Calculated properties

At the HSE06 level, the (100) face of MgPd2 (Pnma) (10.9 Å thick film) shows a density of states within about 0.2 eV of the Fermi level of 0.221 states/eV per atom.
According to PBEsol, the (110) face of ordered AlAs0.5Sb0.5 (Amm2) (7.7 Å thick film) has a density of states within about 0.2 eV of the Fermi level of 0.170 states/eV per atom.